DFT results

1. ordered AlTe<sub>0.25</sub>Se<sub>0.5</sub>S<sub>0.25</sub>, two-dimensional crystal: PBE+D3(BJ) orientationally averaged effective hole mass (harmonic average) 0.254 m0
2. ordered K<sub>0.5</sub>Li<sub>0.5</sub>S (P3m1): PBE+D3 orientationally averaged effective hole mass (harmonic average) 1.161 m0
3. ordered Y<sub>3</sub>In<sub>0.5</sub>Ga<sub>0.5</sub>N<sub>4</sub> (C2/m): LDA orientationally averaged effective hole mass (harmonic average) 0.615 m0
4. PbCd<sub>2</sub>S<sub>3</sub> (Cc), under uniaxial strain of -3.6% in the [010] direction: RPBE orientationally averaged effective hole mass (harmonic average) 1.106 m0
5. cubic CsO<sub>4</sub>Cl, under uniaxial strain of -1% in the [110] direction: LDA (remark: doubtful) orientationally averaged effective hole mass (harmonic average) 2.617 m0
6. InBN2 (P3m1): SCAN orientationally averaged effective hole mass (harmonic average) 0.402 m0
7. ordered In<sub>0.4</sub>Sc<sub>0.6</sub>N (Immm): PBE orientationally averaged effective hole mass (harmonic average) 0.447 m0
8. GaAl2N3 (P3m1): optB88-vdW orientationally averaged effective hole mass (harmonic average) 0.710 m0